Crystal  Symmetry  Theory  Formation energy per atom [eV per atom]
tetragonal Nb₄RhPt₃ intermetallic  P4/mmm  r²SCAN  -0.65